Simulation summary

| compound | symmetry | functional | remark | ΔH_mix relative to TaPt2Ni (I-4m2) and VPt2Ni (I-4m2) [meV atom⁻¹] |
|---|---|---|---|---|
| TaV3Pt8Ni4 | I222, No. 23 | r2SCAN+rVV10 | doubtful: it includes the strain energy of another functional's geometry | -0.539 |